* Pt2AsN3 in #4: DFT (PBEsol) (remark: doubtful: the cell and its end members may not have kept one structure) energy of mixing from PtN2 and PtAs2 in the Pa-3 structure 329.8 meV/atom